Computed values

According to DFT-LDA, Ge3PbSi [Imm2] has an energy of formation of 0.19 eV per atom. At the rSCAN level, Si6TaWZr [Fmm2] shows an energy of formation of -0.30 eV per atom. At the HSE level, RhCuAl6 [Fm-3m] shows an energy of formation of -0.27 eV per atom. At the DFT-LDA level, FLaTe [P4/nmm] shows an energy of formation of -2.85 eV per atom. According to r²SCAN, O4SnSr3 [Amm2] has an energy of formation of -2.57 eV per atom. According to r²SCAN, CdN2Zr [R-3m] has an energy of formation of -0.91 eV per atom. At the HSE level, CuRhSiZn [F-43m] shows an energy of formation of -0.23 eV per atom. According to MS0, CdPbSTe [Pmm2] has an energy of formation of -0.37 eV per atom. At the WC level, BaAl2S4 [I422] shows an energy of formation of -1.51 eV per atom. At the MS2 level, Ge5SiSn2 [P3m1] (remark: doubtful: it includes the strain energy of another functional's geometry) shows an energy of formation of 0.09 eV per atom. At the r2SCAN+D3(BJ) level, Zr2TiS3H3Br3 [Cm] shows an energy of formation of -1.39 eV per atom. According to DFT-LDA, CHf3N3Zr [Amm2] (remark: doubtful: it includes the strain energy of another functional's geometry) has an energy of formation of -1.93 eV per atom.